DFT results

Calculations on a single copper adatom at an A-type step, with its square microfacet, on Au(111) with r²SCAN+rVV10 yield a distance to the nearest Au atom (at the step's foot) of 2.51 Å, a Bader charge (at the step's foot) of 0.35 e and a magnitude of its Hirshfeld spin moment (at the step's foot) of 0.00 μB.